According to r2SCAN on HSE06 geometries, the complex formed by a substitutional Si impurity at the Al site and a substitutional Ge impurity at the Al site (Si$_{\mathrm{Al}}$–Ge$_{\mathrm{Al}}$) in wurtzite aluminum nitride (charge +1, spin 1/2, about Cs symmetry, nucleus: Al with 4 N at 1.88 to 1.90 Å, 6.21 Å from the atom with the most spin, mean of 2 alike) (remark: this charge is never the stable one) has a quadrupole coupling eQVzz/h of ²⁷Al of 1.84 MHz and a net spin on the atom (in its Voronoi cell) of 0.002 electrons.